Simulation summary

When Ru(0001) on VB(111) (CrB structure) is calculated with r²SCAN+rVV10, the W_sep is 5.21 J m⁻², the W_ad (capped at 2γ_metal) is 5.21 J m⁻², the wetting angle θ is 53 degrees and the film–substrate separation is 1.74 Å.

We ran HSE on a zinc-blende ZnTe(110)/tetragonal AlInAs2(100) [zincblende (110)] junction (remark: not checked against measurements) and found that its barrier height for holes going from ZnTe to AlInAs2 is 0.00 eV and its barrier height for electrons going from AlInAs2 to ZnTe is 0.62 eV.

We ran r²SCAN+rVV10 on Ca-terminated CaSnO3(010) with a CuPd(110) overlayer and found that its film–substrate separation is 2.39 Å.

We ran r²SCAN+rVV10 on a film of tetragonal PdHg(101) on hexagonal ZnO(11-20) and found that its minimum interfacial distance is 2.33 Å and its dipole-induced potential shift at the interface is -0.39 eV.